First-principles data

* hexagonal Si$_{2}$W, -3.6% biaxial strain in the (0001) plane, other dimensions held: GGA-PBE strain energy per atom 64.61 meV atom⁻¹, half-trace of the in-plane stress tensor (compression negative) -22.82 GPa
* ordered Ga$_{0.5}$Al$_{0.5}$N in R3m, -0.75% uniaxial strain along [11-20]: SevenNet-0+D3(BJ) (machine-learned potential) strain energy per atom 0.546 meV atom⁻¹, uniaxial normal stress (compression negative) -2.072 GPa
* BrGaS in Pmmn, -3.6% uniaxial strain along [010]: revPBE+D3 strain energy per atom 5.996 meV atom⁻¹, uniaxial normal stress (compression negative) -2.247 GPa
* K$_{2}$NbO$_{6}$Sb in Pmm2, -1% biaxial strain in the (100) plane: PET-OMat-S (machine-learned potential) strain energy per atom 2.702 meV atom⁻¹, half-trace of the in-plane stress tensor (compression negative) -3.376 GPa